Simulation summary

elementary step CH3C(O)2CHC(CH3)O* + O* → CH3C(O)2CHC(CH2)O* + OH* on Ir(100); rev-vdW-DF2; length of the breaking C-H bond in the transition state 1.38 Å; hydrogen-oxygen distance in the activated complex (bond being formed) 1.23 Å; ν_imag of the transition state (magnitude, slab frozen) 1149 cm⁻¹; q_ads(TS), net Bader charge -1.76 e; ZPE(TS) − ZPE(reactant state) -0.13 eV